PBEsol predicts that the Se_S defect (site 2 of 3) in Cr5S8 [C2/m] (1/16 substitution) (remark: not the ground state) has a density of states N(E) averaged over approximately E_F ± 0.4 eV of 0.462 states/eV per atom, a spin polarization near E_F of 50.45 %, a total spin magnetic moment of the cell of 25.95 μB and a largest on-site spin moment of 2.697 μB.
r2SCAN+SOC gives Sr9Al8SnSi18 [P1] (intermediate defect pair) a density of states N(E) averaged over approximately E_F ± 0.4 eV of 0.186 states/eV per atom.
r2SCAN predicts that the Cd_Pd defect (site 3 of 3) in PtPd5GeSi2 [Amm2] (1/20 substitution) has a density of states N(E) averaged over approximately E_F ± 0.4 eV of 0.190 states/eV per atom.
TM predicts that Co2Pd3Ni2 [R3m] has a density of states N(E) averaged over approximately E_F ± 0.4 eV of 1.159 states/eV per atom, a spin polarization near E_F of -65.60 % and a largest on-site spin moment of 1.990 μB.